DFT results

- SrBaFr2F6 (Fm-3m, cubic), (111) biaxial strain, ε = +1%: GGA-PBEsol strain-induced change in total energy 0.681 meV/atom, mean in-plane stress σ_∥ (positive = tensile) 0.466 GPa